Calculated properties

According to ωB97M-V//ωB97X-D3(BJ), the dissociation of W(PF$_{3}$)⁺ into W⁺ and PF$_{3}$ in the gas phase (remark: not checked against measurements; includes a large, rough spin-orbit shift) has a reaction energy for dissociation at 0 K of 1.66 eV. According to ωB97M-V//ωB97X-D3(BJ), the gas-phase I-loss channel [CH$_{2}$FI]⁺ → [CH$_{2}$F]⁺ + I (remark: not checked against measurements) has a reaction energy for dissociation at 0 K of 1.50 eV. According to ωB97M-V//ωB97X-D3(BJ), the gas-phase dissociation WOBr4⁺ (rearranged) → WOBr3⁺ + Br (remark: not checked against measurements) has a reaction energy for dissociation at 0 K of 0.43 eV. At the ωB97M-V//ωB97X-D3(BJ) level, the gas-phase dissociation PGMEA⁺ (rearranged) → CH3OCH2CH(CH3)OCO + CH3⁺ (parent molecule: 1-methoxy-2-propyl acetate) (remark: not checked against measurements) shows a reaction energy for dissociation at 0 K of 5.47 eV. According to ωB97M-V//ωB97X-D3(BJ), the gas-phase dissociation MoCl5(NHtBu)⁺ (rearranged) → MoCl5⁺ + NHtBu (remark: not checked against measurements; the ion is at best metastable) has a reaction energy for dissociation at 0 K of 2.78 eV. According to ωB97M-V//ωB97X-D3(BJ), the gas-phase dissociation AuMe(PF3)⁻ → AuMe + PF3⁻ (remark: not checked against measurements) has a reaction energy for dissociation at 0 K of 2.25 eV. According to ωB97M-V//ωB97X-D3(BJ), GeH$_{3}$I⁻(g) → GeH$_{2}$I⁻(g) + H(g) (remark: not checked against measurements) has a reaction energy for dissociation at 0 K of 1.55 eV. At the ωB97M-V//ωB97X-D3(BJ) level, the gas-phase F-loss channel [RhF(NH$_{2}$)]⁺ → [Rh(NH$_{2}$)]⁺ + F (remark: not checked against measurements; a ground state's spin is unsure) shows a reaction energy for dissociation at 0 K of 2.54 eV. According to ωB97M-V//ωB97X-D3(BJ), the gas-phase dissociation SeH(iPr)⁻ (in loosely held pieces) → Se(iPr) + H⁻ (remark: not checked against measurements; the ion is at best metastable) has a reaction energy for dissociation at 0 K of 2.17 eV. According to ωB97M-V//ωB97X-D3(BJ), the gas-phase dissociation SiF3(NHMe)⁺ → SiF3⁺ + NHMe (remark: not checked against measurements) has a reaction energy for dissociation at 0 K of 4.24 eV. According to ωB97M-V//ωB97X-D3(BJ), the gas-phase dissociation OEt⁺ (rearranged) → C2H5⁺ + O (parent molecule: ethoxyl radical) (remark: not checked against measurements) has a reaction energy for dissociation at 0 K of 5.74 eV. At the ωB97M-V//ωB97X-D3(BJ) level, the gas-phase dissociation GeCpMe3⁻ (in loosely held pieces) → GeMe3⁻ + Cp (remark: not checked against measurements; the ion is at best metastable) shows a reaction energy for dissociation at 0 K of 1.01 eV. At the ωB97M-V//ωB97X-D3(BJ) level, the gas-phase Br-loss channel [InHBr]⁺ → [InH]⁺ + Br (remark: not checked against measurements) shows a reaction energy for dissociation at 0 K of 2.93 eV. According to ωB97M-V//ωB97X-D3(BJ), the gas-phase dissociation TaOF⁻ → TaF + O⁻ (remark: not checked against measurements) has a reaction energy for dissociation at 0 K of 7.87 eV. According to ωB97M-V//ωB97X-D3(BJ), the gas-phase dissociation HfF3(NH3)⁺ → HfF2(NH3) + F⁺ (remark: not checked against measurements; the spin-orbit correction may lower a closed shell slightly too much) has a reaction energy for dissociation at 0 K of 18.25 eV. According to ωB97M-V//ωB97X-D3(BJ), the gas-phase dissociation P(OEt)2⁻ → P(OEt) + OEt⁻ (remark: not checked against measurements) has a reaction energy for dissociation at 0 K of 2.65 eV. At the ωB97M-V//ωB97X-D3(BJ) level, the gas-phase dissociation SnMe3(iPr)⁺ → SnMe3⁺ + iPr (remark: not checked against measurements) shows a reaction energy for dissociation at 0 K of 1.16 eV. According to ωB97M-V//ωB97X-D3(BJ), the gas-phase dissociation H2S⁺ → SH⁺ + H (remark: not checked against measurements) has a reaction energy for dissociation at 0 K of 3.86 eV. According to ωB97M-V//ωB97X-D3(BJ), removal of a neutral CO fragment from Mo(CO)2(PH3)⁺ in vacuum to leave Mo(CO)(PH3)⁺ (remark: not checked against measurements; unsure, as CCSD(T) disagrees; a ground state's spin is unsure) has a reaction energy for dissociation at 0 K of 1.10 eV. At the ωB97M-V//ωB97X-D3(BJ) level, the gas-phase dissociation SnEt3Cl⁻ → SnEt2Cl + C2H5⁻ (remark: not checked against measurements) shows a reaction energy for dissociation at 0 K of 3.18 eV. At the ωB97M-V//ωB97X-D3(BJ) level, the gas-phase dissociation BCl2(PH3)⁻ → BCl(PH3)⁻ (rearranged) + Cl (remark: not checked against measurements) shows a reaction energy for dissociation at 0 K of 2.19 eV. According to ωB97M-V//ωB97X-D3(BJ), the gas-phase dissociation ZnMe(O2CH)⁻ → ZnMe⁻ + O2CH (remark: not checked against measurements) has a reaction energy for dissociation at 0 K of 3.94 eV. At the ωB97M-V//ωB97X-D3(BJ) level, gas-phase elimination of an atomic fluorine anion from ZrH$_{2}$F⁻ to leave ZrH$_{2}$ (remark: not checked against measurements; a ground state's spin is unsure) shows a reaction energy for dissociation at 0 K of 4.34 eV. At the ωB97M-V//ωB97X-D3(BJ) level, the gas-phase dissociation SnMeEt⁻ → SnEt⁻ + CH3 (remark: not checked against measurements) shows a reaction energy for dissociation at 0 K of 2.26 eV.